Simulation summary

Formula; System; Theory; Remark; Result
EtSH adsorbed on fluorinated bixbyite Y2O3(111), with 3.1 bridging F per nm²; coverage 0.52 × 10¹⁴ cm⁻², molecular state; rev-vdW-DF2//r2SCAN+rVV10; "not checked against measurements; at best metastable, as a reacted form is lower in r2SCAN+rVV10"; energy of adsorption, negative when adsorption is favorable -0.90 eV
SiH2F2 adsorbed on the Si-terminated (10-11) surface of hexagonal MoSi2; -; rev-vdW-DF2; this method missed its lab check; "Ead (negative = bound) -0.25 eV; formation energy referenced to gas-phase HF, SiH4 and H2 -2.72 eV"
Ru(EtCp)2 adsorbed on β-Si3N4(0001) with 6.0 F and 6.0 NH per nm²; coverage 0.67 × 10¹⁴ cm⁻², molecular state; HSE06-D3//r2SCAN+rVV10; not checked against measurements; energy of adsorption, negative when adsorption is favorable -0.81 eV
SiHMe3 adsorbed on Si(100)-(2×1), with one OH and one H on each dimer, and every OH on the same side of the row; coverage 0.85 × 10¹⁴ cm⁻², molecular state; rev-vdW-DF2//r2SCAN+rVV10; not checked against measurements; energy of adsorption, negative when adsorption is favorable -0.35 eV
BH3 adsorbed on the Ru (0001) facet; -; optB88-vdW//rev-vdW-DF2; the same calculation in rev-vdW-DF2 missed its lab check; Ead (negative = bound) -2.76 eV
SiH4 on α-cristobalite SiO2(101) with 4.9 Si-CH3/nm²; coverage 0.61 × 10¹⁴ cm⁻², molecular state; HSE06-D3//r2SCAN+rVV10; not checked against measurements; energy of adsorption, negative when adsorption is favorable -0.22 eV
HCl(ads) on freestanding ML-MoSe2; coverage 0.66 × 10¹⁴ cm⁻², molecular state; ωB97M-V//r2SCAN+rVV10; not checked against measurements; energy of adsorption, negative when adsorption is favorable -0.16 eV
H2O/F-covered AlN(0001), 3 F per 4 top Al; coverage 1.00 × 10¹⁴ cm⁻², molecular state; ωB97M-V//r2SCAN+rVV10; "not checked against measurements; the slab has an unscreened polarization field; a bond of the surface opens"; energy of adsorption, negative when adsorption is favorable -2.19 eV
Si2H6 adsorbed on Cl-precovered Mo(110) with 5.3 Cl atoms per nm²; 1.12 nm² surface supercell; optB88-vdW//rev-vdW-DF2; "the same calculation in rev-vdW-DF2 missed its lab check on clean surfaces; an adsorbate has partly split; it may split as it lands"; Ead (negative = bound) -2.37 eV
cyclo[C(CH2)CHCHCHCH] on Ni-terminated δ-Ni2Si(100) (axes b < a < c); -; r2SCAN+rVV10//rev-vdW-DF2; the same calculation in rev-vdW-DF2 missed its lab check; "Ead (negative = bound) -3.04 eV; reaction energy of formation from gaseous CH4 and gaseous H2 5.80 eV"
Al(Me-amd)Cl2 adsorbed on Al/Rh-terminated RhAl(110); Me-amd: N,N'-dimethylacetamidinate; rev-vdW-DF2; this method missed its lab check; "Ead (negative = bound) -1.82 eV; formation energy E_f with respect to solid aluminum and gaseous CH4, NH3, HCl and H2 -0.87 eV"
WF6 adsorbed at the bare (100) facet of MgO; coverage 0.71 × 10¹⁴ cm⁻², molecular state; ωB97M-V//r2SCAN+rVV10; "not checked against measurements; a bond of the surface opens"; energy of adsorption, negative when adsorption is favorable -2.20 eV
TiCl4 adsorbed on amorphous InGaZnO4 with 6.9 OH per nm²; coverage 0.86 per nm², intact; RPA@PBEsol//r2SCAN+rVV10; "not checked against measurements; one small patch, and a learned potential made the glass; the surface is metastable, as it has a lower form; a bond of the surface opens"; energy of adsorption, negative when adsorption is favorable -2.03 eV
NO adsorbed on the Cu (111) facet; -; RPBE//rev-vdW-DF2; the same calculation in rev-vdW-DF2 missed its lab check; "Ead (negative = bound) -0.66 eV; formation energy referenced to gas-phase NH3, H2O and H2 3.44 eV"
aniline adsorbed on fluorinated α-Al2O3(0001), with 15.3 bridging F per nm²; coverage 0.73 × 10¹⁴ cm⁻², molecular state; HSE06-D3//r2SCAN+rVV10; not checked against measurements; energy of adsorption, negative when adsorption is favorable -0.57 eV
F(ads) on bare Ir(111), atomic adsorption; coverage of 0.98 nm⁻²; rev-vdW-DF2; the same calculation in r2SCAN+rVV10 missed its lab check; "energy of adsorption, negative when adsorption is favorable -3.60 eV; ΔE_ads relative to ½ F2(g) -2.42 eV"
N2 adsorbed on H-terminated Ge(100)-(2×1) with one H per dimer atom; coverage 0.78 × 10¹⁴ cm⁻², molecular state; ωB97M-V//r2SCAN+rVV10; not checked against measurements; energy of adsorption, negative when adsorption is favorable -0.15 eV
SiCl2 adsorbed on the Co/Si-terminated CoSi2(110) surface; -; r2SCAN+rVV10//rev-vdW-DF2; the same calculation in rev-vdW-DF2 missed its lab check; "Ead (negative = bound) -2.61 eV; formation energy referenced to gas-phase HCl, SiH4 and H2 -2.52 eV"
SiH3 on fluorinated m-HfO2(-111), surface F density 18.3 × 10¹⁴ cm⁻²; coverage 0.76 × 10¹⁴ cm⁻², molecular state; RPBE-D3//r2SCAN+rVV10; "not checked against measurements; the surface is metastable, as it has a lower form; a bond of the surface opens"; energy of adsorption, negative when adsorption is favorable -0.91 eV
Al(N(CH3)2)2(EtCp) adsorbed on Al/Co-terminated CoAl(110); -; r2SCAN+rVV10//rev-vdW-DF2; "the same calculation in rev-vdW-DF2 missed its lab check; the slab's lower magnetic state isn't used"; "Ead (negative = bound) -3.91 eV; E_form using solid Al and CH4, NH3 and H2 gases as references 7.80 eV"
AlMe3 adsorbed on Si0.5Ge0.5(100), with OH on each dimer's Si and H on its Ge, on alternate sides of the row; coverage 0.82 per nm², intact; RPBE-D3//r2SCAN+rVV10; "not checked against measurements; one random arrangement of the alloy; counts from the monomer, though the vapour can be largely dimers; at best metastable, as a reacted form is lower in r2SCAN+rVV10"; energy of adsorption, negative when adsorption is favorable -1.17 eV
HfF4 adsorbed on hydroxylated monoclinic ZrO2(-111), with 4.5 bridging OH per nm²; coverage 0.75 per nm², intact; HSE06-D3//r2SCAN+rVV10; "not checked against measurements; a bond of the surface opens"; energy of adsorption, negative when adsorption is favorable -3.87 eV
SiH4 on O-terminated TiN(111), with a full O layer occupying the next N layer's sites; coverage 1.08 × 10¹⁴ cm⁻², molecular state; rev-vdW-DF2; "not checked against measurements; an idealized termination"; energy of adsorption, negative when adsorption is favorable -0.19 eV
chd adsorbed on Si/Ti-terminated C54-TiSi2(131) (axes a < b < c); chd: 1,3-cyclohexadiene; rev-vdW-DF2; this method missed its lab check; "Ead (negative = bound) -1.82 eV; reaction energy of formation from gaseous CH4 and gaseous H2 4.73 eV"